We ran r2SCAN+U on Ni6O7 [P-1] and found that its hole effective mass at 5° from [1−10] is 2.4 m_0 and its hole effective mass at 4° from [110] is 5.7 m_0.
When RbK2GeSe3 [C2/m] is calculated with r2SCAN+rVV10, the hole effective mass at 6° from the normal to the ab plane is 0.81 m_0, the hole effective mass along b is 1.6 m_0 and the hole mass 6° off the a-axis is 5.3 m_0.